SiGeP2O [P2_1, #4], (010) plane strained biaxially by +1.5%, remaining dimensions unchanged by r2SCAN -> hole conductivity effective mass (directional harmonic mean) 0.857 m0, strain energy 2.918 meV atom⁻¹, mean biaxial stress (tension positive) 1.731 GPa
HfZrSe4, sheet, +2.4% uniaxial strain in its plane, at right angles to a shortest lattice vector, other dimensions held by GLLB-SC -> hole conductivity effective mass (directional harmonic mean) 0.213 m0